Simulation summary

Within rev-vdW-DF2//r2SCAN+rVV10, dicobalt hexacarbonyl tert-butylacetylene adsorbed on hydroxylated monoclinic ZrO2(-111), with 4.5 bridging OH per nm² (coverage 0.75 × 10¹⁴ cm⁻², molecular state) (remark: not checked against measurements; at best metastable, as a reacted form is lower in r2SCAN+rVV10) is found to have a binding energy to the surface (negative if bound) of -0.91 eV.

Within optB88-vdW//rev-vdW-DF2, dissociation of adsorbed Mo(cyclo[CCHCHCHCHCH])(C₆H₆) into Mo(C₆H₆)* and cyclo[CCHCHCHCHCH]* on Mo(321) (remark: the same calculation in rev-vdW-DF2 missed its lab check; the barrier may be too low, as DFT didn't follow the whole path; the barrier may be far too high, as the path may not begin at the reactant's lowest pose) is found to have an intrinsic activation energy of the surface step, from the adsorbed reactant of 0.60 eV.

CH(ads) on NiSi₂(111) with Si termination was studied in RPBE//rev-vdW-DF2 (remark: the same calculation in rev-vdW-DF2 missed its lab check), where its E_form using CH₄ gas and H₂ gas as references equals 2.16 eV.

an O vacancy near the interface of amorphous Al2O3 on amorphous SiO2 (2.1 Å into the amorphous Al2O3 from interface 2, at a site bonded to 3 Al, Fermi level at the VBM of amorphous Al2O3, against O2 molecules) was studied in HISS (remark: one site in one model; includes a wider rearrangement of the stack; not converged with the cell's size; a lower structure may be missing; not checked against measurements), where its defect formation energy in charge state +2 equals -1.78 eV.

the H₃PO₄-aided aqueous reaction of water with the SiO₂ model cluster Si(OSiH₃)₃-OH that breaks the Si–O bond (plus 3 explicit H2O, etchant conc. 1 M, proceeding associatively on a path other than the lowest found) was studied in ωB97M-V/C-PCM//B3LYP-D4 (remark: this method missed its lab check), where its largest free energy barrier at 25 °C measured from the reactants or any preceding minimum equals 81.4 kJ/mol.

An interstitial Co atom in GaN (gallium(III) nitride) (charge +1, spin 1, about C3v symmetry, nucleus: N with 4 Ga at 1.94 to 1.96 Å, 5.55 Å from the atom with the most spin, mean of 3 alike) was studied in DD-PBE0 on HSE06 geometries, where its isotropic part of the nitrogen-14 hyperfine tensor equals 0.56 MHz, its ¹⁴N dipolar HFCC A_dip (A∥ = A_iso + 2A_dip) equals 0.10 MHz, its CQ(¹⁴N) equals 0.07 MHz and its ∫(ρ↑ − ρ↓) dV over the atom's Voronoi cell equals 0.003 electrons.

Within harmonic transition-state theory on r2SCAN+rVV10//rev-vdW-DF2, CHOH(ads) → HCO(ads) + H(ads) on NiSi(010) (Ni/Si termination, b < a < c) (remark: the same calculation in rev-vdW-DF2 missed its lab check on barriers) is found to have a decadic logarithm of the forward rate coefficient in s⁻¹ at 200 °C of 8.3, a decadic logarithm of the forward rate coefficient in s⁻¹ at 300 °C of 9.1, a decadic logarithm of the forward rate coefficient in s⁻¹ at 400 °C of 9.8 and a common logarithm of the rate constant of the back reaction in s⁻¹ per site, at 300 °C and unit coverages of 0.4.

Within DFT-HSE06, interstitial Al in diamond cubic Si (space group Fd-3m) (charge +2, spin 1/2, about Td symmetry, nucleus: Al with 10 Si at 2.48 to 2.77 Å, part of the defect and with the most spin) is found to have a ²⁷Al CQ of 0.00 MHz, a ∫(ρ↑ − ρ↓) dV over the atom's Voronoi cell of 0.225 electrons, a PAW-sphere s spin population of the atom of 0.147 electrons, a spin-up minus spin-down p occupation in the atom's PAW sphere of 0.011 electrons and an atomic d spin population ρd (PAW sphere) of 0.001 electrons.